ωB97M-V/SMD//B3LYP-D4 with 12 explicit outer waters run on electrode reaction [PtCl(OH)₅]²⁻ + 2H⁺ + 2e⁻ ⇄ [PtCl(OH)₃]²⁻ + 2H₂O (aqueous) (remark: the method's mean absolute error on like measurements is 0.19 V) finished: E⁰ vs. standard hydrogen electrode = 0.90 V
r²SCAN-D4/SMD//B3LYP-D4 with no outer waters and a literature proton hydration energy run on the aqueous half-reaction [VO2F(OH)]⁻ + H2O + e⁻ ⇌ [VOF(OH)3]²⁻ (remark: the same calculation in ωB97M-V/SMD missed its lab check; the method's mean absolute error on like measurements is 0.26 V) finished: E⁰ vs. standard hydrogen electrode = -0.97 V